Q: What does DFT-PBEsol give for the (010) face of HfNb2B4 (Immm, orthorhombic) (8.3 Å thin film)?
A: The electronic DOS in a window of about ±0.2 eV centered on the Fermi energy is 0.565 states/eV per atom.

Q: What does HSE12s give for the (110) surface of TaNb9 (P4/mmm) (9.2 Å film)?
A: The electronic DOS in a window of about ±0.2 eV centered on the Fermi energy is 1.131 states/eV per atom.